Simulation summary

Task: estimate the rev-vdW-DF2//r2SCAN+rVV10 result for the reaction O-H* + W(NtBu)2(NMe2)2 → O-W(NtBu)(NHtBu)(NMe2)2* (addition across a double bond) on α-cristobalite SiO₂(101) slab with 4.9 single Si–OH groups per square nanometer of surface (simulation cell of area 1.63 nm²) (remark: not checked against measurements).
Answer: intrinsic activation energy (adsorbed state to transition state) 0.30 eV, ΔE‡ relative to separated reactants -0.75 eV, Ea,rev 0.57 eV and overall Ea (max. rise from any state to a later state) 0.30 eV